DFT results

## missing O atom with N added, near the boundary of amorphous HfO$_2$ on amorphous In$_3$GaZn$_2$O$_8$, distance from interface 1 into the amorphous In$_3$GaZn$_2$O$_8$: 6.4 Å
hybrid DFT (HSE06) results
remark: one site in one model; shallow levels aren't counted; includes a wider rearrangement of the stack
stable charge with the Fermi level at the VBM of amorphous In3GaZn2O8: 3 e
stable charge with the Fermi level at the CBM of amorphous In3GaZn2O8: -1 e

## oxygen vacancy near the a-Al$_2$O$_3$/a-In$_3$GaZn$_2$O$_8$ interface, mixed In/Zn coordination (3 In, 1 Zn), 5.4 Å inside a-In$_3$GaZn$_2$O$_8$ from interface 1
HISS results
remark: one site in one model; shallow levels aren't counted; a nearby site is lower; a lower state of another sort isn't counted; a lower structure may be missing
stable charge with the Fermi level at the VBM of amorphous In3GaZn2O8: 2 e
stable charge with the Fermi level at the CBM of amorphous In3GaZn2O8: 0.00 e